{"compound": "Ca2ZnCdSi2", "space_group": "C2/m, #12", "method": "HSE", "average volume per atom [Å³/atom]": 23}
{"compound": "Ti2FeIr2PtAl2", "space_group": "P-4m2, #115", "method": "GGA-PBEsol", "aggregate shear-wave velocity VS [km/s]": 3.121, "Debye temperature ΘD from the average sound velocity [K]": 432.6}